{"compound": "amorphous InGaZnO4 with an O vacancy, quenched at a rate of 270 K/ps", "method": "HSE06 (relaxed in HSE06)", "remark": "a learned potential made the glass; not checked against measurements", "standard deviation over sites of the lowest single-hop barrier (charge +2, the vacancy moves) [eV]": 0.31}
{"compound": "interstitial hydrogen in amorphous indium zinc oxide (In:Zn = 1:1)", "method": "DD-PBE0", "remark": "a learned potential made the glass; not checked against measurements; only 6 of 28 sites gave a value; in r2SCAN it would probably ionise first at some sites; a larger cell would probably lower r2SCAN's barrier at most sites", "standard deviation over sites of the lowest single-hop barrier (charge -1, from H on metal to a hydroxyl) [eV]": 0.20}
{"compound": "oxygen vacancy in amorphous In–Zn–O (In:Zn = 2:1)", "method": "DD-PBE0", "remark": "a learned potential made the glass; not checked against measurements", "standard deviation over sites of the lowest single-hop barrier (charge +2, the vacancy moves) [eV]": 0.26}
{"compound": "interstitial hydrogen in amorphous indium zinc oxide (In:Zn = 1:5)", "method": "DFT-HSE06", "remark": "a learned potential made the glass; not checked against measurements; only 9 of 24 sites gave a value; a larger cell would probably lower r2SCAN's barrier at most sites", "standard deviation over sites of the lowest single-hop barrier (charge -1, from H on metal to a hydroxyl) [eV]": 0.22}